Calculated properties

| Formula | Symmetry | Case | Method | Remark | Result |
|---|---|---|---|---|---|
| Li2AlGaSe4 | Pc | - | MS1 | doubtful: it includes the strain energy of another functional's geometry | formation energy from the elements -1.09 eV/atom |
| La7YCo3 | P3 | O_i^0, periodic cell with 33 atoms | mBEEF | - | mean density of states in a window of roughly ±0.4 eV centred on E_F 1.022 states/eV per atom |
| Mn2ZnC | R-3m | Ge_C, substituted fraction x = 1/7 | DFT-r2SCAN | - | a-axis lattice constant 2.931 Å; c 19.29 Å; doped-site bond distance d_avg, averaged over the 6 nearest neighbours 2.294 Å; relative change in mean atomic volume 6.029 % |
| LaYTa2O8 | C2 | - | DFT-PBEsol | - | formation energy from the elements -3.34 eV/atom |
| Cd2ZnSeTe2(100) surface | I-4m2 | film thickness 11.0 Å | Stillinger-Weber (force field) | - | E_surf 0.68 J/m² |
| Ta4IrPdNi2Si8 | Cm | - | DFT-PBEsol | - | mean density of states in a window of roughly ±0.4 eV centred on E_F 0.409 states/eV per atom; mixing enthalpy with respect to Pm Ta2PdNiSi4 and Pm Ta2IrNiSi4 8.297 meV per atom |
| cubic barium calcium tungstate(110) surface | - | film thickness 11.8 Å | DFT-HSE06 | - | E_vac − E_CBM 2.02 eV |
| KSbF6 | Fm-3m | (001) surface, 9.0 Å film | DFT-r2SCAN | doubtful: it includes the strain energy of another functional's geometry | E_surf 0.09 J/m² |
| HfSnS2Te2 | P3m1 | - | optB88-vdW | - | mean density of states in a window of roughly ±0.4 eV centred on E_F 0.311 states/eV per atom |
| InSb2Te2Se2 | P2/m | - | r²SCAN+D3(BJ) | - | mean density of states in a window of roughly ±0.4 eV centred on E_F 0.333 states/eV per atom |
| Cs3InBr4 | I4/mmm | - | DFT-HSE06 | - | compression modulus 12 GPa |
| U2PtC2 | I4/mmm | (110) surface, 7.4 Å film | DFT-r2SCAN | doubtful | vacuum work function 3.09 eV |
| Cs2InBr5 | I4mm | - | DFT-r2SCAN | - | G_H 4.23 GPa; Hill Young's modulus E_H 11.13 GPa; single-crystal elastic constant C11 14.33 GPa; single-crystal elastic constant C12 6.63 GPa; single-crystal elastic constant C13 8.68 GPa; single-crystal elastic constant C33 14.52 GPa |
| TiRh2Al3 | - | (110) film, about 8 Å thick (on the ordered crystal's own axes) | DFT-r2SCAN | - | mean density of states in a window of roughly ±0.2 eV centred on E_F 0.608 states/eV per atom |
| Ta7PbW8 | C2/m | pair in the far arrangement | r²SCAN+SOC | - | mean density of states in a window of roughly ±0.4 eV centred on E_F 0.645 states/eV per atom |
| Zr5NbPt2 | P-4m2 | - | PET-OMAD-S (machine-learned potential) | - | formation energy from the elements -0.56 eV/atom |
| Cs2NaNbOF5 | I4mm | Na_i^0, 30 atoms per supercell, pure elements as reference | OFR2 | doubtful: it includes the strain energy of another functional's geometry | formation energy 1.74 eV |
| LaYMn2Al6 | Fm-3m | - | PET-OMat-S (machine-learned potential) | - | cell volume per atom 19.3 Å³/atom |
| In2GaTe3 | I4/mmm | - | DFT-r2SCAN | - | cell volume per atom 28.8 Å³/atom |
| PbZnTe2 | - | v_Pb^0 in a sheet, 36 atoms per supercell, pure elements as reference | PBEsol+D3 | doubtful: it includes the strain energy of another functional's geometry | formation energy 2.57 eV |
| Zr6NO | P-31c | v_O^0, periodic cell with 32 atoms | DFT-PBEsol | - | mean density of states in a window of roughly ±0.4 eV centred on E_F 0.772 states/eV per atom |
| Li2AgInCl6 | R3 | v_Li^0 (site 1 of 2), 30 atoms per supercell, pure elements as reference | DFT-r2SCAN | - | formation energy 4.33 eV |
| Ti2NbMn3 | P4/mmm | Nb_Mn^0 (next to 8 Ti), periodic cell with 24 atoms | DFT-PBEsol | - | mean density of states in a window of roughly ±0.4 eV centred on E_F 0.949 states/eV per atom; cell spin magnetic moment 0.000 μB; highest spin moment of any atom 0.000 μB |
| Ti6VRh5 | Cmmm | - | DFT-PBEsol | - | Debye characteristic temperature from elastic data 378.7 K |